DFT results

| compound | symmetry | case | functional | remark | result | expt. |
|---|---|---|---|---|---|---|
| InAl7N8 | Cm | - | GGA-PBEsol | - | ΔEf -1.3 eV atom⁻¹ | - |
| ScInN2 | R-3m | - | WC | doubtful: it includes the strain energy of another functional's geometry | energy relative to the C2/m ordering -12.57 meV per atom | - |
| CoNiCu2 | Imm2 | -1.5% uniaxial strain along [001] | EAM (force field) | - | energy difference ΔE with respect to the unstrained lattice 1.560 meV per atom; tension-positive uniaxial stress -2.920 GPa | - |
| HZO | Pmmn | -1.6% axial strain in the [100] direction | SevenNet-l3i5 (machine-learned potential) | - | energy difference ΔE with respect to the unstrained lattice 1.830 meV per atom; tension-positive uniaxial stress -3.194 GPa | - |
| InGaB2N4 | P3m1 | - | GGA-PBE | - | electron band mass 0.30 m_0 | - |
| HfTi3C2N2 | Pmm2 | - | PET-OMAD-S (machine-learned potential) | - | bulk modulus K 253 GPa | - |
| Sn3Ge5Se7Te | Pm | +1.8% shear strain between [100] and [010] | HSE06@PBE | doubtful: the k-points may have missed a band edge, or a crossing of bands | calculated band gap 1.0 eV | - |
| In2GaAl2P5 | R3m | +3.6% strain along the [1-100] axis, no transverse cell relaxation | r²SCAN | - | avg. NN distance rNN 2.415 Å; minimum first-shell coordination distance d_min of Al 2.370 Å; longest Al–neighbour distance in the first coordination sphere 2.477 Å | - |
| wurtzite indium phosphide | - | - | WC | - | bulk modulus K 68 GPa | InP (zincblende, F-43m): bulk modulus 71.1 GPa (ultrasonic) |
| HfSnS2Se2 | - | free-standing 2D crystal, +1.5% in-plane uniaxial strain perpendicular to the shortest lattice vector | HSE | doubtful | electron affinity (EA) 6.1 eV | - |
| Tl2SnTe3 | C2/m | - | DFT-LDA | - | mean atomic volume 33 Å³ per atom | - |
| zinc-blende beryllium oxide | - | ε_biax = -1.6% in the (111) plane | WC | - | energy difference ΔE with respect to the unstrained lattice 6.423 meV per atom; ⟨σ∥⟩ (tension positive) -9.441 GPa | - |
| CoNiB2 | P2_1/m | -0.8% axial strain in the [001] direction | GGA-PBEsol | - | longest Ni–neighbour distance in the first coordination sphere 2.164 Å; average Poisson strain 0.240 % | - |
| Mg2Hg3Te5 | Imm2 | [100], [010] shear strain component = +0.75% | DFT-LDA | - | hole effective mass (harmonic mean over directions) 0.086 m_0 | - |
| BaSrPt10 | P6/mmm | ε_biax = -1% in the (0001) plane | PET-MAD-S 1.6 (machine-learned potential) | - | energy difference ΔE with respect to the unstrained lattice 2.821 meV per atom; ⟨σ∥⟩ (tension positive) -2.429 GPa | - |
| ZrTa5C6 | P2/m | ε_biax = -1% in the (001) plane | GGA-PBEsol | - | DOS within ~0.4 eV of EF 0.308 states/eV per atom; energy difference ΔE with respect to the unstrained lattice 4.395 meV per atom; ⟨σ∥⟩ (tension positive) -6.491 GPa | - |
| In3PAs2 | Imm2 | - | GGA-PBE | - | ΔEf -0.3 eV atom⁻¹ | - |
| fcc calcium | Fm-3m | - | DFT-LDA | - | DOS within ~0.2 eV of EF 1.160 states/eV per atom; Drude ħω_p (rms average over x, y and z) 4.063 eV; direction-averaged ρλ 11.60 10⁻¹⁶ Ω m² | - |
| SiC3 | Imm2 | +2% axial strain in the [100] direction | PBE+D3(BJ) | - | calculated direct band gap 1.460 eV | - |
| Cd3SSeTe | Imm2 | - | PBE+D3(BJ) | doubtful: it includes the strain energy of another functional's geometry | ΔEf -0.5 eV atom⁻¹ | - |
| CaSrO4 | I422 | +3% strain along the [001] axis, no transverse cell relaxation | r²SCAN | without LO-TO splitting | highest phonon wavenumber at q = 0 (without LO–TO splitting) 862 1/cm | - |
| Sc3Ga2AlN6 | Cm | at 8 GPa | r²SCAN+D3(BJ) | - | electron band mass 0.73 m_0 | - |
| TiNbRu2 | Fm-3m | - | GGA-PBE | without LO-TO splitting | highest phonon wavenumber at q = 0 (without LO–TO splitting) 209 1/cm | - |
| HfTiCN | P4/mmm | lattice fixed to that of HfZrCN | PW91 | - | DOS within ~0.2 eV of EF 0.339 states/eV per atom; average vF 5.997 10⁵ m/s | - |